An O atom (neighbours Ga at 1.86 Å (which has 4 O), Ga at 1.87 Å (4 O), In at 2.17 Å (5 O); 2.55 Å from the defect) at an O vacancy (charge +2; the missing O was bonded to 3 In and 1 Ga; nearest metals In at 2.0 Å, In at 2.2 Å, Ga at 2.4 Å, In at 2.8 Å and Zn at 3.6 Å) in amorphous InGaZnO4 with a low mass density of 4.75 g cm⁻³ (1 eV broadening, energy scale calibrated to ZnO's measured peak) was studied in r2SCAN with half a core hole (remark: such values missed their lab check; a learned potential made the glass; includes a lasting rearrangement of the glass), where its O K-edge absorption threshold (taken at a cross-section of 0.25 Mb) equals 532.38 eV, its center of mass of the O K-edge XAS spectrum between 528 and 548 eV equals 538.90 eV, its O K-edge XAS peak position (1st of 3 peaks) equals 534.8 eV, its photon energy of O K-edge absorption peak 2 of 3 equals 537.8 eV and its O K-edge XANES peak position (peak 3 of 3) equals 543.5 eV.